The reaction Ru(EtCp)2 → C14H17Ru* + H* (by C-H scission; Ru(EtCp)2 = bis(ethylcyclopentadienyl)ruthenium) at a full inhibitor layer of acetylacetone (enol) (bound by Hacac → C5H7O2* + ½ H2; 2.7 per nm²), less one molecule per cell, on clean (111) surface of copper (surface cell area 1.48 nm²) was studied in r2SCAN+rVV10 (remark: the inhibitors move aside, over an unknown barrier), where its reacting C-H distance at the transition state equals 1.69 Å, its reacting H-Cu distance at the transition state equals 1.65 Å and its reacting C-Cu distance at the transition state equals 2.06 Å. Within r2SCAN+rVV10, the reaction Ru(dmbd)(CO)3 → C9H9O3Ru* + H* (by C-H scission; Ru(dmbd)(CO)3 = tricarbonyl(2,3-dimethylbutadiene)ruthenium) at a full inhibitor layer of aniline (bound by aniline → C6H6N* + ½ H2; 1.9 per nm²) on bare Ru(0001) (1.57 nm² cell) (remark: an unconfirmed saddle; other bonds change too) is found to have a reacting C-H distance at the transition state of 1.46 Å, a reacting H-Ru distance at the transition state of 1.64 Å and a reacting C-Ru distance at the transition state of 2.11 Å.